Task: estimate the transition-state theory on r²SCAN+rVV10 result for the reaction O-Cr(acac)2* + H2O → O-Cr(OH)(acac)* + Hacac (co-reactant's ligand exchange; following O-H* + Cr(acac)3 → O-Cr(acac)2* + Hacac; the grafted Cr is bonded to one O and one OH of the surface) on α-cristobalite SiO2(101) with 4.9 single silanols per nm² (1.63 nm² cell) (remark: this method missed its lab check on barriers; a lower path may exist; the products lie above the transition state; the saddle may be that of another motion).
Answer: decadic logarithm of the rate per available site in 1/s, from the gas phase over the barrier, at 1 Torr and 100 °C -2.6, decadic logarithm of the rate per available site in 1/s, from the gas phase over the barrier, at 1 Torr and 200 °C -1.7, decadic logarithm of the rate per available site in 1/s, from the gas phase over the barrier, at 1 Torr and 300 °C -1.2, decadic logarithm of the rate per available site in 1/s, from the gas phase over the barrier, at 1 Torr and 400 °C -0.7, log10(k/s⁻¹) from the adsorbed state at 100 °C -2.4 and log10(k/s⁻¹) from the adsorbed state at 200 °C 0.8

Task: estimate the transition-state theory on HSE06-D3(BJ)//r²SCAN+rVV10 with a ωB97M-V cluster correction result for the etch step (*Ge)2(*GeBr)GeBr + HF(g) → (*Ge)2(*GeBr)GeF + HBr(g) (HF replacing Br) on Br-terminated Ge(100)-(2×1) (one Br per dimer atom) (1.28 nm² supercell) (remark: r2SCAN+rVV10 missed its lab check on barriers).
Answer: log base 10 of the number of barrier crossings per second per open site from the gas at 25 °C and 1 Torr -15.1, log base 10 of the number of barrier crossings per second per open site from the gas at 250 °C and 1 Torr -7.3, log base 10 of the number of barrier crossings per second per open site from the gas at 600 °C and 1 Torr -3.1, log10(k/s⁻¹) for barrier crossing from the adsorbed state at 25 °C -8.4 and log10(k/s⁻¹) for barrier crossing from the adsorbed state at 250 °C 0.7